Al2FeIr2MnTi2 (P-4m2) / r²SCAN / number of 5d electrons per iridium atom in filled states: 8.0 / centroid of the occupied Ir 5d PDOS (EF = 0): -3.57 eV / number of 3p electrons per aluminum atom in filled states: 2.6 / centroid of the occupied Al 3p PDOS (EF = 0): -3.71 eV
AsBaGaO (P6_3mc) / r²SCAN / electric field gradient Vzz at Ba: 8.55 ×10²¹ V/m² / electric field gradient asymmetry η at the barium nucleus: 0.00 / magnitude of the Ba quadrupole coupling constant: 48.8 MHz / highest-frequency Ba NQR line: 24.4 MHz / electric field gradient Vzz at Ga: -5.07 ×10²¹ V/m² / electric field gradient asymmetry η at the gallium nucleus: 0.00
Cr5SiB2 (I4/mcm) / r²SCAN / magnetic moment: 0.00 μB per atom
B2Ca3Ni6Pd (R-3m) / r²SCAN / shortest Ni–B distance: 1.99 Å / shortest Ni–Pd distance: 2.69 Å / shortest Ca–Ni distance: 2.89 Å / shortest Ca–Pd distance: 3.00 Å